Within LAK on r2SCAN geometries, a Zn atom (neighbours O at 1.96, 1.97, 2.01 and 2.17 Å; nearest metal Ga at 2.99 Å; 2.08 Å from the defect) at an O vacancy (charge +1; the missing O was bonded to 1 In, 1 Ga and 2 Zn; nearest metals Ga at 1.8 Å, Zn at 2.1 Å, Zn at 2.1 Å, In at 2.7 Å and In at 3.2 Å) in amorphous form of InGaZnO4 (remark: not checked against measurements; a learned potential made the glass; the isotropic part lacks core polarization; this form is never the stable one in HSE06) is found to have an a_iso(⁶⁷Zn) of 67.9 MHz, a principal ⁶⁷Zn hyperfine coupling constant of smallest magnitude of 62.7 MHz, a zinc-67 principal hyperfine parameter A of intermediate magnitude of 66.2 MHz and a principal value of A(⁶⁷Zn) with the largest magnitude of 74.9 MHz.